Formula & Space group & System & Functional & Remark & Result & measured \\
\hline
AuAl3In2Se8 & P-4, no. 81 & - & PET-OMat-S (machine-learned potential) & - & B0 31 GPa & - \\
Ga3In4As4Sb3 & R3m, no. 160 & - & hybrid DFT (HSE06) & - & calculated bandgap 0.41 eV & - \\
BaHfAsPO8 & Cm & +0.8% biaxial strain in the (100) plane & AM05 & - & calculated direct gap Eg,dir 4.460 eV & - \\
Xe & Im-3m, no. 229 & - & revPBE0 & - & calculated direct gap Eg,dir 8.353 eV & Xe (fcc, Fm-3m): band gap 9.3 eV \\
LiAgAl2Sn2Se8 & Imm2 & - & DFT (r2SCAN) & - & median optical transition energy 4.695 eV & - \\
Ti3C2O & C2/m & - & r2SCAN+D3(BJ)-ATM & - & density of states within about 0.4 eV of the Fermi energy 0.330 states/eV per atom & - \\
RhC6N6H3 & P-31m, no. 162 & - & PET-OMat-S (machine-learned potential) & - & B0 50 GPa & - \\
Ba2LaCoO6 & Fm-3m & - & vdW-DF2 & - & calculated bandgap 0.00 eV & - \\
ZrCu4Mg & F-43m & - & hybrid DFT (HSE06) & - & B0 112 GPa & - \\
Sr3IrO6 & Fm-3m, no. 225 & lattice fixed to that of Ba3IrO6 & r2SCAN-L & - & magnetic moment 0.30 μ_B/atom & - \\
C12H32N2Se9 & C2, no. 5 & - & rVV10 & - & average first-shell bond length around the Se site 1.655 Å & - \\
SrAg2SnS3Se & P1, no. 1 & uniaxial [010] strain of -1.5% & hybrid DFT (HSE06) & - & V/N 25.0 Å³/atom & - \\
Cu2ZnSnS4 & I-4, no. 82 & P = 8 GPa & hybrid DFT (HSE06) & - & electron effective mass m* 0.20 m₀ & - \\
NaCl-type CuH & - & - & DFT (r2SCAN) & - & calculated bandgap 0.00 eV & - \\
Ni2GaS3 & Cm, no. 8 & atomic ordering with Imm2 symmetry & DFT (PBEsol) & - & calculated bandgap 0.00 eV & - \\
HfCrNb2C4 & C2/m, no. 12 & antiferromagnetic order between adjacent (110) planes & DFT (PBEsol) & - & V/N 10.7 Å³/atom & - \\
LaLuAl2O6 & P-3m1, no. 164 & - & DFT (PBEsol) & - & heat of formation -3.23 eV per atom & - \\
Ag9Cu & P4/m, no. 83 & - & DFT (r2SCAN) & - & V/N 16.8 Å³/atom & - \\
Sn3S2Se2Te2 & P3m1, no. 156 & P3m1-ordered, unlike-pair fraction 0% & PET-OMat-S (machine-learned potential) & doubtful: it includes the strain energy of another functional's geometry & configurational energy relative to the ordered P3m1 structure containing 33% unlike pairs -3.549 meV atom⁻¹ & - \\
V3Cr4 & R-3, no. 148 & uniaxial [0001] strain of +0.5% & MACE-MPA-0 (machine-learned potential) & - & V/N 12.4 Å³/atom & - \\
AuTlI4 & C2/m, no. 12 & P = 0.5 GPa & WC & - & calculated bandgap 0.33 eV & - \\
YAlN2 & C2/m, no. 12 & - & SevenNet-0 (machine-learned potential) & - & V/N 12.0 Å³/atom & - \\
BaScTe2F & P4/mmm, no. 123 & - & RPA@r2SCAN & - & heat of formation -2.34 eV per atom & - \\
chalcopyrite-type ZnSiP2 & - & (001)-plane biaxial strain: +1.6%, cell clamped out of plane & DFT (r2SCAN) & - & orientationally averaged effective hole mass (harmonic average) 0.284 m₀; ΔE vs. the undeformed cell 6.151 meV atom⁻¹; average of the two in-plane principal stresses (tension taken as positive) 3.144 GPa & unstrained ZnSiP2 (I-42d): hole mass 0.4 m_e \\
TlSbF6 & R-3, no. 148 & - & DFT (PBEsol) & doubtful: two programs disagree under PBEsol & polycrystalline Poisson's ratio ν (Hill average) 0.315 & - \\
La2Pd4Pt2Al & C2/m, no. 12 & uniaxial [001] strain of +3.6% & r2SCAN-L & - & density of states within about 0.2 eV of the Fermi energy 0.389 states/eV per atom & - \\
MgZnO2 & Pmmn & - & SevenNet-l3i5 (machine-learned potential) & - & heat of formation -2.00 eV per atom & - \\
Ac4SiGeI4 & P2/m, no. 10 & - & rev-vdW-DF2 & - & calculated direct gap Eg,dir 0.361 eV & - \\
HfZrB4 & P6/mmm, no. 191 & (10-10)-plane biaxial strain: -3%, cell clamped out of plane & DFT (r2SCAN) & - & density of states within about 0.2 eV of the Fermi energy 0.095 states/eV per atom; ΔE vs. the undeformed cell 39.47 meV atom⁻¹; average of the two in-plane principal stresses (tension taken as positive) -22.41 GPa & - \\
MoO2 & Pa-3, no. 205 & under +3.6% shear between [001] and [110] & r2SCAN-L & - & magnetic moment 0.67 μ_B/atom & - \\
LaCoNb2O7Br & P4/mmm, no. 123 & +0.75% (001) biaxial strain & PET-OMat-S (machine-learned potential) & - & ΔE vs. the undeformed cell 1.060 meV atom⁻¹; average of the two in-plane principal stresses (tension taken as positive) 1.466 GPa & - \\
Cu2PbTe3 & Imm2 & - & MS-PBEl & - & calculated bandgap 0.00 eV & - \\